Task: estimate the PBEsol at r2SCAN's lattice result for silicon-site germanium paired with oxygen-site carbon (Ge_Si–C_O) in quartz (SiO2) (space group P3221) (charge -1, C1 symmetry, local vibrational mode: the only one, an asymmetric Si-C-Ge stretch, in a phonon gap) (remark: its lab check passed, but had no case like this).
Answer: harmonic wavenumber 988 1/cm

Task: estimate the rev-vdW-DF2 result for cyclo[CH(O)CHCHCHCH]* → C5H5* + O* on the Ir(211) surface (remark: not checked against measurements).
Answer: energy change of the surface reaction, each species adsorbed on its own -0.89 eV